{"formula": "2H-tungsten(IV) telluride", "sg": "No. 194", "xc": "r²SCAN+rVV10", "static dielectric constant": 15.1}
{"formula": "Rb2GaCrI6", "sg": "No. 2", "xc": "r2SCAN meta-GGA", "magnetic moment [μB per atom]": 0.00}
{"formula": "LiPd4InSi", "sg": "No. 123", "xc": "r2SCAN meta-GGA", "phonon-limited resistivity at 300 K along the best direction in r2SCAN [μΩ cm]": 5.06, "ratio of the highest to the lowest resistivity by direction in r2SCAN": 1.92, "phonon-limited resistivity at 77 K by Ziman's formula in r2SCAN [μΩ cm]": 1.23, "rise of the phonon-limited resistivity with temperature at 300 K in r2SCAN [% per K]": 0.37, "Drude lifetime of the electrons at 300 K in r2SCAN [fs]": 21.4, "plasma energy in r2SCAN [eV]": 5.54}
{"formula": "RaWO4", "sg": "No. 141", "xc": "r2SCAN meta-GGA", "formation energy [eV per atom]": -2.78}
{"formula": "ordered K0.7Na0.3Cl", "sg": "No. 65", "xc": "r2SCAN meta-GGA", "volume [Å³ per atom]": 28.9}
{"formula": "HoGaO3", "sg": "No. 185", "xc": "r2SCAN meta-GGA", "density [g/cm³]": 7.75, "energy above competing phases [meV/atom]": 29}
{"formula": "CuNbBr3Cl3", "sg": "R3", "xc": "r²SCAN+D4", "formation energy [eV per atom]": -1.07}
{"formula": "SbCN3", "sg": "R-3c", "xc": "HSE06, of the electrons alone, at long wavelengths", "birefringence": 0.406, "refractive index": 2.539}
{"formula": "HgTi(BO3)2", "sg": "No. 148", "xc": "r²SCAN, of the electrons alone", "birefringence": 0.159, "refractive index": 2.206}
{"formula": "HfSb", "sg": "P213", "xc": "r2SCAN meta-GGA", "density [g/cm³]": 11.29, "energy above competing phases [meV/atom]": 12, "cohesive energy [eV/atom]": 5.07, "states at Fermi level [per eV per atom]": 0.40}
{"formula": "CdZnO2", "sg": "I-42d", "xc": "HSE06 hybrid DFT", "volume [Å³ per atom]": 13.9}
{"formula": "LiGaSi2N4", "sg": "No. 7", "case": "wavelength: 1064", "xc": "at 1064 nm, r²SCAN carried to HSE06's gap by Miller's rule", "phase-matched effective d at 1064 nm in the best direction [pm/V]": 0.13, "phase-matched d²/n³ at 1064 nm [pm²/V²]": 0.00, "powder's d at 1064 nm [pm/V]": 1.20, "largest d for like polarisations at 1064 nm [pm/V]": 1.78}
{"formula": "FeGeSe2", "sg": "No. 31", "xc": "HSE06 hybrid DFT", "theoretical band gap [eV]": 1.09}
{"formula": "LiCdInS2", "sg": "No. 156", "xc": "DFT (PBEsol)", "remark": "without LO-TO splitting", "highest zone-center phonon [cm⁻¹]": 377}
{"formula": "LiScAu2", "sg": "No. 225", "xc": "r2SCAN meta-GGA", "magnetic moment [μB per atom]": 0.00}
{"formula": "PdPtHfS6", "sg": "No. 8", "xc": "optB86b-vdW", "density [g/cm³]": 6.21, "energy above competing phases [meV/atom]": 169, "states at Fermi level [per eV per atom]": 0.40}